We ran DFT (r2SCAN) on a neutral vacant lithium site in AsLiMo3S5 (space group Cm) and found that its energy to create a vacancy of the most electropositive constituent is 2.45 eV and its change in total supercell magnetisation on introducing a vacancy is 0.00 μ_B.